Computed values

* WRh$_{3}$ [P6$_{3}$/mmc, no. 194]: r2SCAN + SOC + Boltzmann transport (remark: the same calculation in r2SCAN missed its lab check) ρ$_{a}$(673 K), phonon-limited 54.9 micro-ohm cm, electrical resistivity due to phonon scattering at 673 K, current along c 46.3 micro-ohm cm, orientationally averaged phonon-limited resistivity at 673 K 51.7 micro-ohm cm
* asymmetric 21.8° grain boundary (1 -5 3)/(1 -17 5) (Σ21) in CsCl-type NiAl: PBEsol + Landauer transport (remark: the same calculation in r2SCAN missed its lab check on pure metals' clean boundaries; may depend on the cell's size; may not be converged) RA product 0.619 fΩ m², mean probability of electron backscattering into the (1 $\bar{5}$ 3) grain for incidence from that grain 39.7 %, mean probability of electron backscattering into the (1 $\bar{1}$7 5) grain for incidence from that grain 37.6 %, Landauer conductance per unit area 0.6249 ×10¹⁵ S/m²
* tetragonal (P42/nmc) HfO2 with La on 3.12% of the cation sites and F on 1.56% of the anion sites, stress-free, one quasi-random Hf31LaO63F cell: DFT (PBEsol) (remark: not checked against measurements; the tetragonal cell is distorted, and is tetragonal only on average) orientationally averaged ε$_{∞}$ 5.11
* Ag (metallic silver) [Fm$\bar{3}$m, no. 225], Li_Ag at the unstable stacking fault along the 1/6[11$\bar{2}$] slip path on (111): r2SCAN meta-GGA (remark: not checked against measurements) E$_{seg}$ at the site nearest the fault plane, negative for binding 0.000 eV, E$_{seg}$ at the most stable site near the fault, negative for binding -0.001 eV, Δγ per 1% of sites (dilute random solution estimate) -0.4 mJ/m²
* the second intermediate in the aqueous cleavage of the Si-N bond of Si(NH2)3-NHSi(CH3)3 (a cluster model of SiCN) by HF with H3O⁺, 3 further explicit waters, etchant at 1 mol/L, its parts already together, associative path; at this point: adduct: B3LYP-D4/C-PCM interatomic distance r(Si-N) for the bond to the departing group 1.760 angstrom
* gaseous Co(allyl)(CO)2, name: (allyl)dicarbonylcobalt: B2GP-PLYP-D3(BJ)//ωB97X-D3(BJ) (remark: not checked against measurements; the double hybrid and the other functionals disagree; spin-contaminated) vertical IE 7.96 eV, adiabatic ionization potential 8.01 eV, electron affinity E(optimized neutral) − E(optimized anion) -0.60 eV
* an extra Ag atom in amorphous Ti42C17N41, relaxed from the largest voids, mean over sites: r2SCAN meta-GGA (remark: a learned potential made the glass) Ag Bader charge at the local minimum 0.22 e, Bader volume of Ag at its equilibrium site 18.0 Å^3, on-site magnetic moment of silver in its relaxed configuration 0.0 Bohr magnetons, nearest-neighbor distance of Ag in the relaxed structure 2.24 angstrom
* amorphous mixed oxide of indium, gallium and zinc in the atomic proportions 4:1:1, O atom (of a hydroxyl; neighbours In at 2.12 Å (which has 6 O), In at 2.27 Å (4 O), In at 2.48 Å (6 O); H at 0.987 Å; 0.99 Å from the defect) at interstitial H (charge -1; as a hydroxyl; nearest metals In at 2.3 Å, Zn at 2.4 Å, In at 2.5 Å, Zn at 2.5 Å and In at 2.7 Å): LAK on r2SCAN geometries (remark: such values missed their lab check; a learned potential made the glass; it may ionize in a larger cell; metals trap two of the electrons, and in HSE06 such forms are almost never as stable as charge +1; the sign means little, as η is near 1) C_Q (e²qQ/h) of ¹⁷O -4.70 MHz, electric-field-gradient (EFG) asymmetry η 0.81
* gaseous MnMe2, name: dimethylmanganese: ωB97X-D3(BJ) Mn(center)–C(ligand) distance 2.085 angstrom, C–Mn–C angle 180 deg
* O interstitial in amorphous In-Zn-O (In:Zn = 1:3), at a site where it rests at charge 0 as a peroxide ion, with O bonded to Zn at 1.98 Å, Zn at 2.04 Å, Zn at 2.42 Å, and O bonded to Zn at 1.98 Å, Zn at 2.04 Å, Fermi level at the conduction band minimum, against ½O2: DD-PBE0 (remark: a learned potential made the glass; not checked against measurements, and a related check on crystals missed; a single hole may be bound too weakly; one site in one model) formation energy in charge state -1 0.76 eV
* Mg_Sn in free-standing monolayer 1T-SnSe$_{2}$: r2SCAN+rVV10 (remark: a further charge may be stable) preferred charge state when the Fermi level lies at the middle of the band gap 0.00 e
* product complex for the gas-phase ligand-exchange reaction BBr$_{3}$ + AlH$_{3}$ → BHBr$_{2}$ + AlH$_{2}$Br, in the singlet electronic state: ωB97X-D3(BJ) aluminum–bromine distance for the bond that the reaction forms 2.24 angstrom, MBO(Al–Br) for the bond formed during the reaction 1.21
* CsCl-type CaTl: RPBE + Boltzmann transport with electron-phonon scattering (remark: the same calculation in r2SCAN missed its lab check on Hall coefficients for a constant mean free path; may not be converged) initial slope dρ_H/dB of the ordinary Hall resistivity at 295 K (negative if electron-like) 0.141 ×10⁻¹⁰ m³/C, phonon-limited Hall mobility μ$_{H}$ at 295 K 0.98 cm²/Vs
* gaseous Zr(MeCp)F3: PBE0-D3(BJ) shortest Zr–C bond distance between the central atom and a ligand 2.501 angstrom, longest Zr–C coordination distance at the Zr center 2.543 angstrom, Zr-L bond length (L bound through F) 1.912 angstrom, IAO atomic charge at the Zr centre 1.80 e, Q$_{Bader}$ of the central Zr 2.60 e
* gaseous TiClI, name: chloroiodotitanium: r2SCAN-D4//ωB97X-D3(BJ) (remark: not checked against measurements; a ground state's spin is unsure; probably a little low, as the bonds to iodine come out too short) anion VDE 1.76 eV
* Ta$_{2}$N (tantalum heminitride) [P$\bar{3}$1m, no. 162], Sn$_\text{N}$ defect, lowest-energy inequivalent site, rich limits bounded by the elemental phases or spontaneous vacancy formation, competing compounds not considered: r2SCAN meta-GGA (remark: not checked against measurements) heat of solution of bulk tin at the Ta-rich limit 7.11 eV, heat of solution of bulk tin at the N-rich limit 10.20 eV
* fluorine interstitial defect in amorphous In-Ga-Zn oxide of metal composition In:Ga:Zn = 3:1:1, site where it relaxes to a fluoride ion in the -1 charge state, d(F–In) = 2.24, 2.43, 2.49 Å, E$_{F}$ = E$_{C}$, μ_F = ½E(F$_{2}$): HISS (remark: a learned potential made the glass; not checked against measurements; one site in one model) formation energy in charge state -1 -3.58 eV
* solid Ga(C9H11F6N2O)(Me)2 (C9H11F6N2O has SMILES CN(C)CCN=C(C=C([O-])C(F)(F)F)C(F)(F)F), disordered molecular solid treated as ordered, P21/c symmetry, primitive cell of 4 formula units, packing assumed from the corresponding indium compound: PBE0-D4//rev-vdW-DF2 (remark: the same calculation in rev-vdW-DF2 missed its lab check on differences between like compounds; melting and decomposition are ignored; this method overstates metal-organics' vapor pressures, on average over tenfold) log10(p$_{vap}$/Pa) at 25 °C 1.9, log10(p$_{vap}$/Pa) at 75 °C 4.0, log10(p$_{vap}$/Pa) at 125 °C 5.6, sublimation temperature at 1 Torr vapor pressure 303 K
* bare Mo(110) slab, reaction [C4H7O]* + MoOCl4 → Cl* + [C4H7O]MoOCl3* at a full inhibitor layer of butanal (bound by butanal → C4H7O* + ½ H2; 5.9 per nm²), A = 1.54 nm² per cell: rev-vdW-DF2//r2SCAN+rVV10 (remark: not checked against measurements) adsorbed-product state energy with respect to the isolated reactants 0.49 eV
* WO3 [P21/c], interstitial Li, with the pure elements as reservoirs: rev-vdW-DF2 with HSE06 band edges (remark: a lower state may be missing; not checked against measurements) defect formation energy E^f for a mid-gap Fermi level -3.84 eV, favoured charge state with the Fermi energy at the middle of the band gap 1 e
* amorphous mixed oxide of indium, gallium and zinc in the atomic proportions 1:3:6, Zn atom (bonded to 4 O; 2.23 Å from the defect) at an O vacancy (charge +2; the missing O was bonded to 2 In, 1 Ga and 1 Zn; nearest metals In at 2.0 Å, Zn at 2.2 Å, Ga at 2.3 Å, In at 2.7 Å and Zn at 3.3 Å): r2SCAN meta-GGA (remark: not checked against measurements; a learned potential made the glass; includes a lasting rearrangement of the glass; without the cell's charged background, about 0.2 eV higher per unit of positive charge; with the core hole its sign may differ) initial-state ΔBE(Zn 1s) vs. the Zn mean in the defect-free film -0.26 eV, change in the atom's initial-state Zn 1s binding energy on introducing the defect 0.04 eV
* reaction of NbCl$_{5}$ with N$_{2}$H$_{4}$ to form Nb(NH$_{2}$NH)Cl$_{4}$ and HCl in the gas phase: ωB97M-V//ωB97X-D3(BJ) (remark: this method missed its lab check on transition metals' reaction enthalpies) reaction enthalpy ΔH$_{r}$ (298 K) -42.2 kJ mol⁻¹, Gibbs free energy of reaction at 100 °C and 1 bar -34.1 kJ mol⁻¹, Gibbs free energy of reaction at 200 °C and 1 bar -32.4 kJ mol⁻¹, Gibbs free energy of reaction at 300 °C and 1 bar -30.8 kJ mol⁻¹, Gibbs free energy of reaction at 400 °C and 1 bar -29.5 kJ mol⁻¹
* amorphous Al2O3 between W(110) electrodes with 6.2 more O per nm², model's 79 O atoms bonded to three Al in the amorphous Al2O3 in a stack: PBEsol on r2SCAN geometries (remark: atoms' shifts narrowly missed their lab check; one small model of the interface; the stack has a lower, rebuilt form; the shift's zero is unsure by a few tenths of an eV) mean O 1s initial-state CLS with respect to the average line position 3–5.5 Å from the metal in a-Al$_{2}$O$_{3}$ 0.03 eV, minimum O 1s initial-state CLS with respect to the average line position 3–5.5 Å from the metal in a-Al$_{2}$O$_{3}$ -0.90 eV, highest initial-state O 1s chemical shift referenced to the mean peak position in amorphous Al$_{2}$O$_{3}$ between 3 and 5.5 Å from the metal 0.78 eV
* second transition state in the aqueous cleavage of the Si-O bond of Si(OH)-O at a corner of the cage Si4O6, whose other corners bear H (a cluster model of SiO2) by HF with H3O⁺, 3 further explicit waters, etchant at 1 mol/L, its parts already together, associative path; at this point: Si-O breaks and H transfer: B3LYP-D4/C-PCM interatomic distance r(Si-O) for the bond to the departing group 2.094 angstrom, imaginary-mode frequency ν$_{i}$ (magnitude) 432 1/cm
* wurtzite gallium mononitride [P6$_{3}$mc, no. 186], Rh$_\text{Ga}$ defect, total magnetization (μB): 2 for q = 0, 3 for q = -1: DD-r2SCAN acceptor ionization energy (0/1-) 2.14 eV, charge-state transition level (0/1-) under the CBM 1.55 eV
* decomposition of adsorbed C$_{6}$H$_{6}$ to an adsorbed CCHCHCHCHCH ring and an adsorbed hydrogen atom on Cu(111): optB88-vdW//rev-vdW-DF2 (remark: not checked against measurements) reaction energy with each species adsorbed separately 1.04 eV
* SiO$_{2}$ glass of ordinary density modelled by the bond-switching method, reaction Si-O + H2O → Si-OH + H-O of one molecule with one Si-O bond, at the top of the reaction barrier for one typical 1.61 Å bond, first shell of attacked Si: 4 O, of departing O: 2 Si, starting angle at O 166°: r2SCAN+rVV10 (remark: the glass is a bond-switching model; the highest of 2 saddles; the attacked bond doesn't fully break; a higher saddle may lie on the way) atoms-in-molecules (AIM) charge on the Si undergoing attack 3.24 e, net Bader charge on the departing O -1.50 e, QTAIM charge of the molecule's O atom -1.41 e, Bader charge q(H) of the transferred atom 0.68 e
* isolated slab with 6 metal-atom layers built from bulk P42/nmc HfO$_{2}$ in the (101) orientation, indexed on a 3.6 × 3.6 × 5.2 Å cell, 1×2 cell, bare, doped with 2 Al for Hf and 1 O vacancy per 89 Å² cell, dopants in the outermost cation layer: r2SCAN+rVV10 (remark: this method missed its lab check; the doped film is only metastable with the dopants in the middle) energy of segregation from the centre of the film (negative if exothermic) -0.521 eV per Al
* the aqueous cleavage of the Si-O bond of SiF3-OB(OH)2 (a cluster model of borosilicate glass) by HF, 3 further explicit waters, etchant at 1 mol/L, associative path: LC-ωPBE-D3(BJ)/SMD//B3LYP-D4 (remark: this method missed its lab check) ΔG‡ of TS4 (Si–O bond scission) measured from the separated reactants at 25 °C 11.7 kJ mol⁻¹, G$_{rel}$ of the product complex (25 °C, reference: infinitely separated reactants) -11.9 kJ mol⁻¹
* 4H-carborundum, Pt$_\text{i}$ defect, total magnetization (μB): 1 for q = +1, 0 for q = 0: DD-r2SCAN mass-weighted lattice relaxation ΔQ between the +1 and 0 charge states 2.08 amu^½ Å, largest single-atom relaxation between charge states +1 and 0 0.17 angstrom
* ZnInGaO$_{4}$ (IGZO) [R3m, no. 160], W$_\text{Zn}$ defect: r2SCAN with HSE06 band edges (remark: a further charge may be stable) highest stable defect charge state 4 e, lowest stable charge state q 2 e
* zinc-blende aluminium antimonide, Cl$_\text{i}$ defect: r2SCAN+rVV10 with HSE06 band edges (remark: a lower state may be missing) highest stable defect charge state 1 e, lowest stable charge state q -1 e